Computed values

Crystal, Space group, Method, Hill shear modulus [GPa], E_VRH [GPa], Elastic stiffness constant C11 [GPa], Elastic stiffness constant C12 [GPa], Elastic stiffness constant C13 [GPa], Elastic stiffness constant C33 [GPa]
tetragonal Sr2HfTiO6, "P4mm, tetragonal", SevenNet-l3i5 (machine-learned potential), 79.50, 200.4, 277.4, 103.1, 81.02, 194.7